Formula, Symmetry, Theory, Result
rhombohedral Rb3Ac3HfO8, R-3m, r2SCAN, effective mass of electrons in the (001) plane 0.52 m₀; electron effective mass along c 0.60 m₀
Ruddlesden-Popper BaLa2Fe2O7, -, r²SCAN+U, effective mass of electrons in the (001) plane 18 m₀; electron effective mass along c 17 m₀
LaHP2O7·3H2O, Aea2, r²SCAN+rVV10, electron effective mass along the a axis 12 m₀; electron effective mass along c 12 m₀; conduction-band effective mass along b 34 m₀
monoclinic SiSeS, C2/m, r²SCAN+rVV10, effective electron mass at 17° to the ab-plane normal 0.53 m₀; effective mass m_n* for electrons 17° away from the a axis 0.84 m₀; conduction-band effective mass along b 2.6 m₀